Simulation summary

r2SCAN ΔSCF on r2SCAN+rVV10 geometries gives a surface Ru atom (bonded to 9 Ru, and to C of the adsorbate; level with the adsorbate-free surface's top heavy atom) beside intact adsorbed HCHO on bare Ru(0001) (coverage 0.99 per nm²) a core-level Ru 3d5/2 binding energy (from the Fermi level, calibrated to one measured line) of 279.59 eV, a core-level Ru 3d5/2 binding-energy shift (relative to the substrate's own line) of -0.40 eV, an initial-state part of the Ru 3d5/2 shift (relative to the substrate's own line) of -0.38 eV and a final-state (screening) part of the Ru 3d5/2 shift (relative to the substrate's own line) of -0.02 eV.